Calculated properties

| compound | system | method | remark | A_iso(⁶⁹Ga) [MHz] | dipolar hyperfine coupling T(⁶⁹Ga) (A∥ = A_iso + 2T) [MHz] |
|---|---|---|---|---|---|
| hexagonal gallium nitride | substitutional Sb on the N site (Sb_{N}), charge +1, spin 1/2, about C1 symmetry, nucleus: Ga with 4 N at 1.92 to 1.95 Å, 4.98 Å from the atom with the most spin | DD-PBE0 on HSE06 geometries | the isotropic part lacks core polarization | 17.7 | 3.61 |